Simulation summary

bare Mo(110), O atom (in C11H10Co2O5; bonded to C, and to Mo of the surface; one of 2 alike) of the adsorbed product of the step CCTBA → CO* + C11H10Co2O5* (CCTBA dissociates at its Co-C bond), coverage 0.89 per nm²
functional: r²SCAN+rVV10
remark: the product may have lower forms
O-C bond distance: 1.26 Å
length of the O-Mo bond to the substrate: 2.16 Å
vertical offset Δz from the highest non-H atom of the pre-adsorption surface: 2.2 Å

a free-standing (001) film of 6 cation layers cut from monoclinic (P21/c) Hf0.5Zr0.5O2, Hf and Zr in alternate planes, 2×1 cell, bare, doped with 2 Dy for Hf and 1 O vacancy per 53 Å² cell, dopants in the middle layers
functional: r²SCAN on r²SCAN+rVV10 geometries
remark: not checked against measurements
Dy solution energy with bixbyite Dy2O3 as the Dy source and monoclinic HfO2 as the sink: 0.564 eV per Dy

α-cristobalite SiO2(101) with single silanols (one OH per surface Si) at 4.9 per nm², reaction O-SbI2* + H2O → O-SbI(OH)* + HI (co-reactant's ligand exchange; following O-H* + SbI3 → O-SbI2* + HI; the grafted Sb is bonded to one O of the surface), 1.63 nm² surface cell
functional: transition-state theory on rev-vdW-DF2//r²SCAN+rVV10
remark: r2SCAN+rVV10 missed its lab check on barriers; a lower path may exist; the products lie above the transition state
log10 k_ads→TS (k in s⁻¹) at 300 °C: 3.8
log10 k_ads→TS (k in s⁻¹) at 400 °C: 5.0

zincblende indium phosphide, substitutional Cd on the In site neighboring substitutional N on the P site (Cd_In–N_P), charge -1, C3v symmetry, local vibrational mode: the highest of 2, 2-fold degenerate
functional: r2SCAN meta-GGA
harmonic wavenumber shift Δν for ¹⁵N-for-¹⁴N substitution at the defect's nitrogen atom: -15.2 cm⁻¹

rearranged form of amorphous HfO2 with F, then modified (added HF: 5.0 per nm²), recoil ejection of H from the surface, momentum imparted along the outward normal to H lying 2.36 Å below the uppermost atom and held to the surface by 1 H-F bond, 1.19 nm² surface cell at 0 K
functional: PBEsol on r²SCAN geometries
remark: not checked against measurements; a learned potential made the glass
rigid dissociation energy for loss of neutral H (no atoms relaxed): 6.17 eV

3C-SiC:Se (F-43m, [Se] = 3.0×10²¹ cm⁻³, 6.25% of C sites), neutral dopants arranged periodically, fixed undoped r2SCAN cell, without spin-orbit interaction
functional: TASK on r²SCAN geometries
remark: not checked against measurements
doping-induced shift of the lowest level of the split conduction band edge: -1.450 eV
fraction of conduction-band-edge spectral weight in the lowest of the split levels: 32 %
doping-induced energy shift of the second level from the bottom of the split CB edge manifold: 0.080 eV
spectral weight of the second-lowest level of the split conduction band edge: 66 %

amorphous oxide of In and Zn in the atomic ratio 5:1, O atom (neighbours In at 2.04 Å (which has 5 O), In at 2.12 Å (5 O), In at 2.27 Å (6 O), Zn at 2.35 Å (5 O); 2.58 Å from the defect) at an O vacancy (charge +2; the missing O was bonded to 3 In and 1 Zn; nearest metals Zn at 2.1 Å, In at 2.4 Å, In at 2.5 Å, In at 2.6 Å and In at 3.1 Å), broadening width 1 eV, energies corrected to reproduce the experimental peak in ZnO
functional: r²SCAN with half a core hole
remark: not checked against measurements; a learned potential made the glass
O K-edge absorption intensity at the top of peak 1 of 3 (as a cross section): 1.27 Mb
σ_peak (O K-edge, 2nd of 3 peaks): 0.87 Mb
absolute height of the 3rd of 3 oxygen K-edge absorption peaks: 0.80 Mb

Ti3SiC2 (titanium silicon carbide) (space group P6_3/mmc), vacancy-mediated migration of Fe, substitutional on the Si site, paired with V_Si
functional: optB86b-vdW on r²SCAN geometries
remark: not checked against measurements; a lower path may be missing; activation energies built on it missed their lab check
migration barrier within the (001) plane: 0.84 eV
E_saddle,max (solute hops) − E_min (solute–vacancy pair): 0.52 eV

bare Pt(111), ordered monolayer of the alcohol C18H38O (R-OH → RO* + ½ H2, R = octadecyl), 4.28 molecules per nm², 2 per cell
functional: r²SCAN+rVV10 on rev-vdW-DF2 geometries
remark: this kind of calculation missed its lab check; such changes were mostly too negative
change in work function after coating (Δφ): -0.98 eV

wurtzite zinc oxide (space group P6_3mc), substitutional Co on the Zn site (Co_Zn), total magnetic moment 4 μB for q = +1 and 3 μB for q = 0
functional: HSE06 + one-dimensional multiphonon theory
remark: from an extrapolated curve; other routes probably dominate; such values missed their lab check badly, and real capture can be far faster
direct multiphonon hole capture cross-section at room temperature, charge state 0: 1.3e-17 cm²
direct multiphonon hole capture cross-section at 150 K, charge state 0: 1.8e-17 cm²
direct multiphonon hole capture cross-section at 450 K, charge state 0: 1e-17 cm²
hole capture coefficient Cp at room temperature by direct multiphonon capture, initial charge state 0: 1.1e-10 cm³/s
apparent activation energy Eσ for hole capture at charge 0, from the cross-section near 300 K: -0.01 eV

baddeleyite (zirconia), substitutional Al on the Zr site neighboring substitutional Cl on the O site (Al_Zr–Cl_O), charge 0, on the O site with 3 Zr at 2.05 to 2.16 Å, atom: Al with 5 O at 1.81 to 2.03 Å and 1 Cl at 2.30 Å, part of the defect
functional: r²SCAN ΔSCF
remark: such values missed their lab check, which had only other elements
Al 2p core-level shift with respect to Al_Zr in the -1 charge state: -0.04 eV
Al 2p BE shift due to initial-state effects, relative to the Al-on-Zr defect at q = -1: -0.01 eV
final-state screening term in ΔEB(Al 2p) relative to Al_Zr(q = -1): -0.03 eV

an As vacancy with added 2 H near the interface of Al2O3 on Ga-terminated GaAs(001), 1.7 Å into the GaAs from interface 1, the upper cation-terminated (001) face of GaAs against Al2O3
functional: HISS
remark: one site in one model; the defect moves or rebonds away from this site; not checked against measurements
EB (positive = exothermic binding) from 2 atomic H, same charge -2 on both sides of the reaction: 5.74 eV
EB (positive = exothermic binding) from 2 atomic H, same charge -3 on both sides of the reaction: 4.63 eV